## bismuth(III) oxide(120) slab in Pccn
r²SCAN results
surface energy γ: 0.32 J m⁻²

## Zn17VW18N36 in P-3m1, (0001) surface
r²SCAN results
remark: perhaps lowered by a distortion
surface energy γ: 1.79 J m⁻²

## FeNiSb4(110) slab in P2/m
r²SCAN results
surface energy γ: 0.68 J m⁻²

## Y8C3O2(110) slab in C2/m
LDA results
surface energy γ: 1.25 J m⁻²

## Ho2InSe(001) slab in P4/nmm
r²SCAN results
surface energy γ: 0.54 J m⁻²

## Nb3Ga(120) slab in P42/n
r²SCAN results
surface energy γ: 2.14 J m⁻²

## Tl2CdGeTe4(110) slab in I-42m
r²SCAN results
surface energy γ: 0.16 J m⁻²

## Cd3TeS2(010) slab in Cmc21
r²SCAN results
surface energy γ: 0.34 J m⁻²

## Gd5Ru2O12(310) slab in C2/m
r²SCAN results
surface energy γ: 1.30 J m⁻²

## WCo3(11-24) slab in P-6m2
r²SCAN results
surface energy γ: 2.26 J m⁻²

## ScZr2Ni(021) slab in Cmcm, no spin
r²SCAN results
surface energy γ: 1.79 J m⁻²

## Ti5Si4(301) slab in Pnma
r²SCAN results
surface energy γ: 2.17 J m⁻²

## MgRhSn4(001) slab in I4/mcm
RPBE results
surface energy γ: 0.27 J m⁻²

## LiAu3Ga3(3-1-21) slab in R-3
r²SCAN results
surface energy γ: 0.80 J m⁻²

## Sc2CoIr5B2(211) slab in P4/mbm, no spin
r²SCAN results
surface energy γ: 2.28 J m⁻²

## Hf6FeGa2(11-21) slab in P-62m, no spin
PBEsol results
surface energy γ: 2.00 J m⁻²

## Zr6O2N(10-10) slab in P-31m
r²SCAN results
surface energy γ: 1.74 J m⁻²

## boron carbide(31-1) slab in Cm
r²SCAN results
remark: may be polar
surface energy γ: 3.23 J m⁻²

## ZrCrMn(011) slab in Pm
r²SCAN results
surface energy γ: 2.04 J m⁻²

## MgTi2Ir3(11-20) slab in P-3m1
r²SCAN results
surface energy γ: 1.83 J m⁻²

## La2MgGeO6(02-21) slab in R-3
r2SCAN+rVV10 results
surface energy γ: 1.70 J m⁻²

## Zn4OS3(221) slab in P-43m
r2SCAN+rVV10 results
surface energy γ: 0.86 J m⁻²

## Cd7BeIn16Br32(22-1) slab in C2/m
r²SCAN results
remark: perhaps lowered by a distortion
surface energy γ: 0.08 J m⁻²

## CaRh3(11-1) slab in C2/m
r²SCAN results
surface energy γ: 1.68 J m⁻²